Computed values

crystal	functional	remark	Allen-Feldman thermal conductivity (600 K) [W/(m K)]
a-SiZrON (29.1 at.% Si, 6 at.% Zr, 54.5 at.% O and 10.4 at.% N)	r2SCAN+rVV10	a learned potential made the glass; this method failed its lab check; its conductivities tend to be low	0.998